Task: estimate the HSE06 result for RuCo2IrRh2Al6 (space group Pmm2).
Answer: volume per atom 13 Å³ per atom

Task: estimate the r2SCAN result for tin disulfide (space group Fd-3m).
Answer: volume per atom 24 Å³ per atom